DFT results

When Pb3MgSnTe5 (No. 160) is calculated with r2SCAN+SOC, the heat of formation is -0.5 eV atom⁻¹.
We ran DFT (PBEsol) on Ru2PtAg (No. 47) (remark: without LO-TO splitting) and found that its ω_max(Γ) is 217 cm-1.
We ran DFT (r2SCAN) on LaZnPO (R-3m) (on the lattice of YZnPO) and found that its mean distance to the closest neighbouring atom is 2.334 Å and its ⟨dNN⟩ (La site, 4-fold coordination) is 2.343 Å.
When HgBiOTe (No. 5) is calculated with hybrid DFT (HSE06), the calculated direct gap Eg,dir is 1.633 eV.